Calculated properties

* indium gallium oxide (amorphous, 1 In per 5 Ga), Ga atom (bonded to 4 O at 1.83 to 1.90 Å), non-defective cell, melt-quench realization 6: r2SCAN with semicore states (remark: such values missed their lab check; a learned potential made the glass) ⁷¹Ga quadrupole coupling C_Q (eQV_zz/h) 16.4 MHz
* indium zinc oxide (amorphous, 1 In per 2 Zn), Zn atom (bonded to 4 O; 3.57 Å from the defect) at an O vacancy holding one H (charge +1; as H on metal; the missing O was bonded to 1 In and 3 Zn; nearest metals Zn at 1.7 Å, In at 1.9 Å, Zn at 2.2 Å, Zn at 2.7 Å and In at 3.3 Å): LAK on r2SCAN geometries (remark: such values missed their lab check; a learned potential made the glass) C_Q (e²qQ/h) of ⁶⁷Zn -18.6 MHz
* gaseous CoCp(py)⁻, doublet, anion of: (cyclopentadienyl)(pyridine)cobalt: B2GP-PLYP-D3(BJ)//ωB97X-D3(BJ) electronic spin-state splitting E_quartet − E_doublet 0.19 eV
* an O vacancy near the interface of HfO2 on Ge(001), 0.4 Å into the amorphous HfO2 from interface 1, the upper (001) face of Ge against HfO2, total charge 0, reaction: the O vacancy + H2 → 2 H on its cations: RPBE (remark: one path at one site in one model; the bonds that change differ from those named; not checked against measurements) activation energy of the forward reaction 1.04 eV, reverse reaction barrier 1.57 eV, energy difference between final and initial states, E_f − E_i -0.53 eV
* HZO (space group Pc, monoclinic), substitutional Sb impurity at the Hf site, μ_tot(q = -2) = 1 μB, μ_tot(q = -3) = 0 μB, q = -2 in a metastable atomic configuration: DD-r2SCAN (remark: one charge is never the lowest (negative U); the same atoms are lower as another defect; the host also self-traps holes; such values missed their lab check) vertical PL energy, valence band hole captured by the defect at q = -3 3.87 eV, E_abs for hole photoemission to the valence band from q = -2 (vertical) 6.12 eV
* am-HfO2 with a surface F concentration of 6.7 at./nm², F atom (bonded to Hf of the surface) of intact adsorbed ClF3, θ = 0.84 nm⁻²: PBEsol ΔSCF on r2SCAN+rVV10 geometries (remark: not checked against measurements; one small patch, and a learned potential made the glass; the surface is metastable, as it has a lower form; partly dissociated, with a bond stretched by over 18%; at best metastable, as a reacted form is lower) F 1s CLS (ref. F bonded to Cl in ClF3 gas, heavy-neighbour distance 1.71 Å) -2.74 eV
* Pt (space group Fm-3m), A step (close-packed, with a square microfacet) on the (111) surface, unreconstructed, one layer high, from the vicinal (223) surface with terraces 11.2 Å wide, mean over the Pt atoms with 9 neighbours within 3.32 Å: PBEsol z − z_bulk (z along the outward normal of the vicinal surface) 0.00 angstrom, mean bond-length relaxation (d − d_bulk)/d_bulk -0.6 %, occupied d-band center relative to the Fermi level -2.80 eV
* amorphous SiBCN with 8% H (modelled as Si28B24N54C8H10), reaction Si-N + HBr → Si-Br + H-N of one molecule with one Si-N bond, at one 1.67 Å bond picked as typical, with the attacked Si bonded to 3 N and 1 C, and the leaving N to 3 Si at angles of 124° and 140° to the bond, with the molecule beside it, before it reacts: r2SCAN+rVV10 (remark: the glass is a bond-switching model; other bonds change too) distance of the departing nitrogen atom from the attacked silicon atom 1.65 angstrom, distance between the attacked Si and the Br of the molecule 2.32 angstrom, distance between the Br of the molecule and the transferred H 1.47 angstrom, internuclear distance r from the migrating H to the leaving-group N 2.58 angstrom
* amorphous In-Ga-Zn oxide (In:Ga:Zn = 2:1:3), O atom (neighbours Ga at 1.84 Å (which has 4 O), Zn at 1.90 Å (4 O), Ga at 1.97 Å (5 O)), defect-free, quenched sample 5, 1 eV broadening, energy scale calibrated to ZnO's measured peak: r2SCAN with a full core hole (remark: not checked against measurements; a learned potential made the glass) peak absorption cross section at the oxygen K edge (1st peak out of 4) 0.96 Mb, O K-edge XANES peak height (absolute cross section, 2nd of 4 peaks) 0.97 Mb, peak absorption cross section σ_peak at the oxygen K edge (3rd peak out of 4) 0.67 Mb, O K-edge absorption cross section at the 4th of 4 peaks 0.48 Mb
* the gas-phase dissociative ionization e⁻ + WCl5(NMe3) → WCl5 + NMe3⁺ + 2 e⁻: r2SCAN-D4//ωB97X-D3(BJ) (remark: not checked against measurements) thermochemical threshold E_th(0 K) 8.46 eV
* aqueous cleavage of the Si-Si bond of Si(OH)3-SiH2PH2 (a cluster model of phosphorus-doped silicon) by water, associative route in pure H₂O, 3 explicit waters in addition to the reactants: LC-ωPBE-D3(BJ)/SMD//B3LYP-D4 (remark: this method missed its lab check; in ωB97M-V/SMD it lies below a neighboring minimum, so is no barrier from that side) first transition-state free energy referenced to the reactants at infinite separation (silicon–oxygen bond formation, 25 °C) 56.5 kJ/mol, free energy at 25 °C of the third activated complex (2 hydrogen transfers) with the separated reactants taken as zero 75.9 kJ/mol
* zinc blende gallium antimonide (space group F-43m, cubic), Al interstitial, defects of charge +1, ignoring scattering from mobile carriers: PBEsol (partly with r2SCAN force constants) + T-matrix and Boltzmann transport (remark: the same calculation in r2SCAN missed its lab check on dopants that give free carriers; the defect's scattering is probably a little low; from a small supercell, whose images affect the defect strongly; the host's gap nearly or wholly closes in this functional) k_L (300 K, defect conc. 1e17 cm⁻³) 29.9 W m-1 K-1, 300 K lattice thermal conductivity at a defect density of 1E18 cm-3 29.6 W m-1 K-1, 300 K lattice thermal conductivity at a defect density of 1E19 cm-3 27.3 W m-1 K-1, lattice thermal conductivity at 300 K for a defect concentration of 1 × 10²⁰ cm⁻³ 18.4 W m-1 K-1, lattice thermal conductivity κ_L (300 K, 1e21 defects/cm³) 8.34 W m-1 K-1
* gaseous GeH3(NEt2), name: (diethylamino)germane: binary-encounter-Bethe (BEB) theory on G0W0 levels//ωB97X-D3(BJ) (remark: this method missed its lab check) peak value of the total electron ionisation cross-section Q_ion 19.0 Å²
* Ru(0001) with a quarter monolayer of atomic oxygen adsorbed at hcp hollows in a (2×2) arrangement, surface O atom (bonded to 3 Ru, and to In of the adsorbate; 0.1 Å above the adsorbate-free surface's top heavy atom) beside the adsorbed product of the step InMe3 → InMe2* + Me*, θ = 0.99 nm⁻²: r2SCAN on r2SCAN+rVV10 geometries (remark: the product may have lower forms) ground-state Bader charge of O -1.07 e, atoms-in-molecules (AIM) charge on O with the core vacancy present and its charge counted -0.76 e
* magnesia (space group Fm-3m, cubic), complex formed by a substitutional Al impurity at the Mg site and a vacancy on the Mg sublattice, charge +1, spin 1, about C2v symmetry, nucleus: O with 6 Mg at 2.08 to 2.14 Å, 2.95 Å from the atom with the most spin, mean of 4 alike: PBEsol on HSE06 geometries isotropic part of the ¹⁷O hyperfine tensor -0.52 MHz, axial component of the ¹⁷O hyperfine tensor, (A∥ − A_iso)/2 -2.88 MHz, ¹⁷O NQCC -0.66 MHz, Voronoi atomic spin population ρ 0.036 electrons
* α-quartz SiO2 (space group P3221), P on Si's site next to P on Si's site, net spin 0 μB at charge +2 and 1 μB at charge +1: r²SCAN (remark: one charge is never the lowest (negative U); the pair isn't bound at some charges; one vibration describes it poorly; the carrier changes its orbital on the way; such barriers missed their lab check, and real ones can be far lower) classical h⁺ capture barrier (CCD curve crossing, q_initial = +1) 0.00 eV